crystal & space group & method & result \\
\hline
C12H15NO8S & P21 & r2SCAN+SOC & hole-band spin splitting 0.00 meV; conduction band spin-splitting energy 0.00 meV \\
Ce₃S₈Tl₄Y & R-3m & r2SCAN+rVV10 & V/N 27.5 Å³/atom \\
Cu2InGaTe4 & I-4 & r2SCAN+rVV10 & stiffness matrix element C16 0.4 GPa \\
CsF₆K₂Zn & P2₁/c & r²SCAN & calculated insulating-spin bandgap 6.62 eV \\